Simulation summary

m-HfO2, W on the Hf site (W_Hf) by r²SCAN (remark: the spin is unsure) → local moment on the W atom (charge -1, in its PAW sphere) 0.91 μB